Computed values

When Y3Ga2InN6 in Cm is calculated with DFT-PBE, the electron effective mass is 0.18 m_e. We ran rVV10 on a sheet of orthorhombic Ge<sub>2</sub>SSe in Pmc2<sub>1</sub> (1L) (remark: doubtful) and found that its electron effective mass is 0.27 m_e. We ran PW91 on monoclinic HgMg<sub>5</sub>S<sub>4</sub>Se<sub>2</sub> in Cm and found that its electron effective mass is 0.22 m_e. When orthorhombic MgCdHgTe<sub>3</sub> in Imm2 is calculated with GLLB-SC, the electron effective mass is 0.10 m_e. When orthorhombic Sn<sub>2</sub>SiGeO<sub>8</sub> in Immm is calculated with DFT (LDA), the electron effective mass is 0.23 m_e. We ran DFT (LDA) on orthorhombic Mg<sub>2</sub>Zn<sub>2</sub>SiGeO<sub>8</sub> in Imm2 and found that its electron effective mass is 0.30 m_e. When a sheet of SnPtS2Se2 in Pm (1 layer) is calculated with PBE+D3(BJ), the electron effective mass is 0.46 m_e. We ran rev-vdW-DF2 on MgGeTi2O6 in R3, #146 and found that its electron effective mass is 2.60 m_e. When a sheet of monoclinic AgSbBr<sub>4</sub> in P2/m (1L) is calculated with DFT (LDA), the electron effective mass is 0.41 m_e. When monoclinic HfGeZrTiO<sub>8</sub> in P2 is calculated with DFT-PBEsol (remark: doubtful), the electron effective mass is 1.04 m_e. When a sheet of hexagonal Ga<sub>2</sub>TeSe in P6<sub>3</sub>mc (1L) is calculated with GLLB-SC, the electron effective mass is 0.18 m_e. We ran DFT-PBEsol on rhombohedral In<sub>3</sub>AlS<sub>6</sub> in R3 and found that its electron effective mass is 0.10 m_e. We ran DFT (LDA) on a sheet of monoclinic Sb<sub>2</sub>SeTe<sub>2</sub> in Pm (2 monolayers) and found that its electron effective mass is 0.09 m_e. We ran DFT (LDA) on rock-salt RbCl in Fm-3m and found that its electron effective mass is 0.39 m_e. When RbCl (Fm-3m) is measured, the electron mass is 1.038 m_e (polaron mass, cyclotron resonance). When rhombohedral SnBiSbTe<sub>4</sub> in R3m is calculated with optB88-vdW (remark: doubtful: the gap is so narrow that the bands may be inverted), the electron effective mass is 0.11 m_e. We ran r2SCAN+D3(BJ) on hexagonal InAlTe<sub>2</sub> in P-6m2 and found that its electron effective mass is 0.37 m_e. We ran DFT-PBEsol on monoclinic SnGe<sub>2</sub>SiO<sub>8</sub> in Pm and found that its electron effective mass is 0.25 m_e. We ran DFT (LDA) on a sheet of tetragonal ZnCd<sub>3</sub>Se<sub>4</sub> in I-42m (5 monolayers) and found that its electron effective mass is 0.13 m_e. We ran DFT-PBEsol on In2Al3P4As in R3m and found that its electron effective mass is 0.35 m_e. When Sb4Se3Te3 in Pm is calculated with GLLB-SC, the electron effective mass is 0.14 m_e. When Hf5GeN8 in R-3m is calculated with vdW-DF-C09, the electron effective mass is 0.25 m_e. We ran DFT-PBE on tetragonal Mg<sub>2</sub>SnZrO<sub>6</sub> in I4/m and found that its electron effective mass is 0.32 m_e. We ran DFT-PBE on monoclinic W<sub>3</sub>MoS<sub>6</sub>Te<sub>2</sub> in Pm and found that its electron effective mass is 0.66 m_e. When LaYTa2O8 in P2 is calculated with DFT-PBE, the electron effective mass is 1.79 m_e.